crystal  space group  functional  remark  result  experiment
ordered Mg₀.₇₅Zn₀.₂₅Se₀.₇₅Te₀.₂₅  Cm  HSE06  -  crystallographic density D_x 3.837 g/cm³; mean nearest-neighbour (NN) spacing 2.554 Å; unit-cell edge length a 15.71 Å; b-axis lattice constant 4.251 Å; c lattice constant 7.384 Å; conventional-cell β 118.0 °  -
BaCuZn₂Ga  Imm2  r2SCAN  -  crystallographic density D_x 6.275 g/cm³; mean nearest-neighbour (NN) spacing 2.703 Å; unit-cell edge length a 4.528 Å; b-axis lattice constant 4.532 Å; c lattice constant 10.35 Å; ⟨d⟩ from the Cu site to its 4 NNs 2.550 Å  -
YNiCuSi2  I-4m2  r2SCAN  -  crystallographic density D_x 5.858 g/cm³; mean nearest-neighbour (NN) spacing 2.471 Å; unit-cell edge length a 3.958 Å; c lattice constant 9.676 Å; ⟨d⟩ from the Y site to its 16 NNs 3.084 Å  -
elpasolite Cs2NaLuBr6  Fm-3m  HSE06  -  crystallographic density D_x 4.265 g/cm³; mean nearest-neighbour (NN) spacing 3.020 Å; unit-cell edge length a 11.37 Å; ⟨d⟩ from the Br site to its 2 NNs 2.842 Å  a = 11.233 Å (elpasolite (cubic K2NaAlF6 type), powder X-ray diffraction); Cs2NaLuBr6 (Fm-3m): density 4.3 g/cm³ (Ce-doped)
Hf3Mo2Pd  P4/mmm  r2SCAN  -  crystallographic density D_x 12.73 g/cm³; mean nearest-neighbour (NN) spacing 2.844 Å; unit-cell edge length a 3.329 Å; c lattice constant 9.811 Å; ⟨d⟩ from the Hf site to its 14 NNs 3.056 Å  -
MgBeZnSe₃  P3m1  HSE06  -  crystallographic density D_x 4.204 g/cm³; mean nearest-neighbour (NN) spacing 2.368 Å; unit-cell edge length a 3.945 Å; c lattice constant 9.834 Å; ⟨d⟩ from the Be site to its 4 NNs 2.332 Å  -
In₄LaCd  P4/mmm  r2SCAN  -  crystallographic density D_x 7.372 g/cm³; mean nearest-neighbour (NN) spacing 3.117 Å; unit-cell edge length a 3.961 Å; c lattice constant 10.20 Å; ⟨d⟩ from the In site to its 13 NNs 3.441 Å  -
MgCrO₂  P4/mmm  r2SCAN  not the ground state  crystallographic density D_x 4.531 g/cm³; mean nearest-neighbour (NN) spacing 2.133 Å; unit-cell edge length a 3.050 Å; c lattice constant 4.265 Å; ⟨d⟩ from the Cr site to its 6 NNs 2.149 Å  -
MgTeO₄  I-4  HSE06  -  crystallographic density D_x 2.642 g/cm³; mean nearest-neighbour (NN) spacing 1.819 Å; unit-cell edge length a 5.736 Å; c lattice constant 8.249 Å; ⟨d⟩ from the Te site to its 4 NNs 1.796 Å  -
Sn3C5  P-43m  r2SCAN  -  crystallographic density D_x 6.655 g/cm³; mean nearest-neighbour (NN) spacing 1.862 Å; unit-cell edge length a 4.700 Å; mean nearest-neighbour (NN) distance of carbon for a coordination number of 4 1.978 Å; mean nearest-neighbour (NN) distance of tin for a coordination number of 4 2.185 Å  -
Ba2Ga2TaNbO10  P-1  r2SCAN  -  crystallographic density D_x 6.163 g/cm³; mean nearest-neighbour (NN) spacing 1.979 Å; unit-cell edge length a 5.831 Å; b-axis lattice constant 5.936 Å; c lattice constant 7.540 Å; mean nearest-neighbour (NN) distance of tantalum for a coordination number of 6 1.988 Å  -
ordered Mg₀.₂₅Cd₀.₂₅Zn₀.₅Te  P-42m  r2SCAN  -  crystallographic density D_x 5.133 g/cm³; mean nearest-neighbour (NN) spacing 2.703 Å; unit-cell edge length a 6.281 Å; c lattice constant 6.378 Å; ⟨d⟩ from the Te site to its 4 NNs 2.735 Å  -
ordered GaAs₀.₈Sb₀.₂  I-4m2  r2SCAN  -  crystallographic density D_x 5.348 g/cm³; mean nearest-neighbour (NN) spacing 2.483 Å; unit-cell edge length a 4.079 Å; c lattice constant 28.74 Å; ⟨d⟩ from the Ga site to its 4 NNs 2.496 Å  -
TiNi₂Si₂  P4/mbm  r2SCAN  -  crystallographic density D_x 6.103 g/cm³; mean nearest-neighbour (NN) spacing 2.414 Å; unit-cell edge length a 6.848 Å; c lattice constant 2.570 Å; ⟨d⟩ from the Ti site to its 14 NNs 2.784 Å  -
NbVMo₂  P4/mmm  r2SCAN  -  crystallographic density D_x 8.980 g/cm³; mean nearest-neighbour (NN) spacing 2.722 Å; unit-cell edge length a 4.440 Å; c lattice constant 3.149 Å; ⟨d⟩ from the V site to its 8 NNs 2.722 Å  -
In₂Al₄P₅As  P3m1  r2SCAN  -  crystallographic density D_x 3.474 g/cm³; mean nearest-neighbour (NN) spacing 2.409 Å; unit-cell edge length a 3.995 Å; c lattice constant 19.62 Å; ⟨d⟩ from the As site to its 4 NNs 2.495 Å  -